DFT-PBEsol gives Nb4Ru5Co (C2/m) a cell volume per atom of 14.8 A^3/atom. DFT (r2SCAN) gives Zr3NbAl12 (P4mm) an electronic density of states near the Fermi level (within about 0.4 eV) of 0.288 states/eV per atom.